Calculated properties

formula; symmetry; case; functional; remark; result
Nb2RhCo; P4/mmm; -; r²SCAN-L; -; D(E) averaged from about 0.2 eV below to about 0.2 eV above E_F 0.941 states/eV per atom
ordered Sn0.5Ge0.5O2; C2/m, #12; neutral Ge self-interstitial, 36-atom cell, from the pure elements; r²SCAN+rVV10; doubtful: it includes the strain energy of another functional's geometry; ΔE_f -0.4 eV
tiemannite (mercuric selenide); -; P at the Hg position, 1 in 16; HSE06; doubtful: it includes the strain energy of another functional's geometry; substitution energy 2.9 eV
ScSbSe2Te; P1, #1; neutral vacancy on the Sc sublattice (next to 3 Se and 3 Te), 40-atom cell, from the pure elements; HSE06+D3(BJ); doubtful: it includes the strain energy of another functional's geometry; ΔE_f 6.0 eV